Calculated properties

GGA-PBEsol gives NiBaS2(100) surface (P4/nmm) (d_slab = 8.7 Å) a DOS within ~0.2 eV of EF of 0.691 states/eV per atom.